Calculated properties

B₂NSb, isolated sheet
functional: PBE0@PBE
electron affinity: 3.72 eV

In₃S₄ (Cmmm, #65)
functional: vdW-DF-cx
density of states within about 0.2 eV of the Fermi energy: 0.139 states/eV per atom